| compound | symmetry | case | method | remark | E_surf [J m-2] |
|---|---|---|---|---|---|
| trigonal Hf3N4Sc2 (10-11) | No. 164 | film 10.8 angstroms in thickness | rev-vdW-DF2 | doubtful: it includes the strain energy of another functional's geometry | 2.50 |
| tetragonal Ag5F4S (110) | No. 87 | film 11.0 angstroms in thickness | vdW-DF-cx | doubtful: it includes the strain energy of another functional's geometry | 0.75 |
| Mg2Cd2S3Te | P3m1 | (11-20) surface, 10.5 Å film | DFT (r2SCAN) | - | 0.36 |
| rhombohedral AgW6 (10-10) | No. 148 | film 10.3 angstroms in thickness | DFT (r2SCAN) | - | 2.82 |
| orthorhombic Cs2H2Pd (001) | No. 58 | film 13.6 angstroms in thickness | hybrid DFT (HSE06) | - | 0.17 |
| monoclinic Bi2CaO4 (110) | No. 12 | film 13.3 angstroms in thickness | SOGGA | doubtful: it includes the strain energy of another functional's geometry | 0.63 |
| NaGeP | P63mc | (10-10) surface, 12.5 Å film | hybrid DFT (HSE06) | - | 0.88 |
| tetragonal Ga2IrRuSr (100) | No. 119 | film 10.6 angstroms in thickness | PET-OMat-S (machine-learned potential) | - | 1.30 |